Calculated properties

Q: What does r2SCAN meta-GGA give for CaCoCrWSe$_{6}$ [P1]?
A: The formation energy from the elements is -0.8 eV per atom.